Computed values

The reaction [C3H7O]* + MoCl5 → Cl* + [C3H7O]MoCl4 at a full inhibitor layer of isopropanol (bound by iPrOH → C3H7O* + ½ H2; 5.0 per nm²) on bare TiN(100) (1.78 nm² cell) was studied in r2SCAN+rVV10 (remark: not checked against measurements; from a constrained structure, not a true saddle; the adsorbed precursor is ionized, so this holds only at about one per cell), where its activation energy from the adsorbed state equals 2.61 eV. Within optB88-vdW//r2SCAN+rVV10, the reaction O-H* + Cu(hfac)2 → O-Cu(hfac)* + Hhfac (Cu(hfac)2 = bis(hexafluoroacetylacetonato)copper) on methylated amorphous SiO2 with 2.8 × 10¹⁴ Si-CH3/cm² and 1.4 × 10¹⁴ OH/cm² (SiOCH model) (A = 2.90 nm² per cell) (remark: r2SCAN+rVV10 missed its lab check on barriers; one patch of a glass that a learned potential made; the slab may have a lower form) is found to have an activation energy from the adsorbed state of 1.25 eV and a saddle-point energy relative to the isolated reactants of -0.25 eV. The reaction [C2H4S2]H* + Ru(EtCp)2 → [C2H4S2]Ru(EtCp)* + EtCpH (Ru(EtCp)2 = bis(ethylcyclopentadienyl)ruthenium) at a full inhibitor layer of 1,2-ethanedithiol (bound by ethanedithiol + NH2* → C2H5S2* + NH3; 3.4 per nm²) on amorphous Si3N4 film surface with NH2 and NH site densities of 4.3 and 4.3 nm⁻², respectively (A = 1.16 nm² per cell) was studied in ωB97M-V//r2SCAN+rVV10 (remark: not checked against measurements; crowded by its periodic images; its edge-sharing tetrahedra may be unusually reactive; one patch of a glass that a learned potential made; the reference layer relaxed to a lower form; the slab has a lower form), where its activation energy from the adsorbed state equals 2.19 eV. Within rev-vdW-DF2//r2SCAN+rVV10, the reaction Ru(EtCp)* + H2 → RuH* + EtCpH on Si(100)-(2×1), with one H on each dimer atom, carrying the product of Si-H* + Ru(EtCp)(dmpd) → Si-Ru(EtCp)* + Hdmpd (1.18 nm² cell) (remark: not checked against measurements; the reference surface relaxed to a lower form; the saddle may be that of another motion) is found to have an activation energy from the adsorbed state of 0.43 eV, a saddle-point energy relative to the isolated reactants of 0.16 eV and a highest barrier measured from an on-path minimum of 0.98 eV. Within optB88-vdW//r2SCAN+rVV10, the reaction O-H* + MoO2(acac)2 → O-MoO2(acac)* + Hacac (MoO2(acac)2 = bis(acetylacetonato)dioxomolybdenum) at a full inhibitor layer of bis(dimethylamino)dimethylsilane (bound by SiMe2(NMe2)2 + H* → SiC4H12N* + C2H7N; 1.8 per nm²) on amorphous Al2O3 with 7.2 OH/nm² (A = 1.11 nm² per cell) (remark: not checked against measurements; a higher saddle may lie on the way; an unconfirmed saddle; crowded by its periodic images; one patch of a glass that a learned potential made; the slab has a lower form) is found to have an activation energy from the adsorbed state of 0.80 eV. The reaction Ru(PhEt)(Et-chd·H)* + H2 → Ru(Et-chd·H)(H2)* + PhEt (with further changes of bonds) on amorphous HfO2 with 6.7 OH per nm², carrying the product of O-H* + Ru(PhEt)(Et-chd) → O-Ru(PhEt)(Et-chd·H)* (1.19 nm² cell) was studied in r2SCAN+rVV10 (remark: not checked against measurements; a lower path may exist; one patch of a glass that a learned potential made; the precursor's own reaction is doubtful; the saddle covers only part of the step), where its activation energy from the adsorbed state equals 1.25 eV and its saddle-point energy relative to the isolated reactants equals 1.11 eV. The reaction Hf(MeCp)2Me(OMe) → C14H19HfO* + H* (by C-H scission; Hf(MeCp)2Me(OMe) = methoxo(methyl)bis(methylcyclopentadienyl)hafnium) on bare Ru(0001) (1.01 nm² cell) was studied in r2SCAN+rVV10 (remark: this method missed its lab check on barriers; crowded by its periodic images; other bonds change too; the adsorbed molecule has a nearly broken bond), where its activation energy from the adsorbed state equals 0.14 eV. The reaction 2 PC8H18O3* → PC8H18O2* + PC8H17O3* + HO* at a full inhibitor layer of octylphosphonic acid (bound by OctPO3H2 → PC8H18O3* + ½ H2; 5.4 per nm²) on clean (111) surface of copper (A = 1.48 nm² per cell) was studied in RPBE//r2SCAN+rVV10 (remark: r2SCAN+rVV10 missed its lab check on layers' densities and losses; a lower path may exist; other bonds change too), where its activation energy equals 3.42 eV. The reaction Ru(dmbd)(CO)2* + H2 → RuH(CO)2(dmbd·H)* on amorphous MoO3 with 4.1 OH per nm² (a model of molybdenum's native oxide), carrying the product of Ru(dmbd)(CO)3 → Ru(dmbd)(CO)2* + CO (A = 1.46 nm² per cell) was studied in optB88-vdW//r2SCAN+rVV10 (remark: not checked against measurements; from a constrained structure, not a true saddle; its electronic state is in doubt; one patch of a glass that a learned potential made; the precursor's own reaction is doubtful), where its activation energy from the adsorbed state equals 0.75 eV and its saddle-point energy relative to the isolated reactants equals 0.84 eV. The reaction Si(nPr)(OMe)3 → C6H15O3Si* + H* (by C-H scission; Si(nPr)(OMe)3 = trimethoxy(propyl)silane) on clean (0001) surface of cobalt (A = 1.47 nm² per cell) was studied in r2SCAN+rVV10 (remark: this method missed its lab check on barriers), where its activation energy from the adsorbed state equals 0.85 eV and its saddle-point energy relative to the isolated reactants equals -0.66 eV. The reaction CH3O3S* + H2 → MeSO3H + H* at a full inhibitor layer of methanesulfonic acid (bound by MeSO3H → CH3SO3* + ½ H2; 5.9 per nm²) on clean (110) surface of molybdenum (A = 1.54 nm² per cell) was studied in r2SCAN+rVV10 (remark: this method missed its lab check on layers' densities and losses; a higher saddle may lie on the way; an unconfirmed saddle), where its activation energy from the adsorbed state equals 1.13 eV, its saddle-point energy relative to the isolated reactants equals 0.79 eV and its highest barrier measured from an on-path minimum equals 1.42 eV. The reaction Ge-H* + Ru(tmm)(CO)3 → Ge-Ru(CO)3(tmm·H)* (Ru(tmm)(CO)3 = tricarbonyl(trimethylenemethane)ruthenium) on Si0.5Ge0.5(100) with OH on the Si end and H on the Ge end of each dimer, placed on alternate sides of the row (A = 1.22 nm² per cell) was studied in rev-vdW-DF2//r2SCAN+rVV10 (remark: r2SCAN+rVV10 missed its lab check on barriers; one random arrangement of the alloy), where its activation energy from the adsorbed state equals 1.58 eV and its saddle-point energy relative to the isolated reactants equals 1.03 eV. The reaction MoF6 → MoF5* + F* at a full inhibitor layer of butanal (bound by butanal → C4H7O* + ½ H2; 4.0 per nm²) on bare W(110) (1.48 nm² cell) was studied in r2SCAN+rVV10 (remark: not checked against measurements; from a constrained structure, not a true saddle; the adsorbed precursor is ionized, so this holds only at about one per cell; the top may be a constrained point on the way into the layer), where its activation energy from the adsorbed state equals 0.22 eV.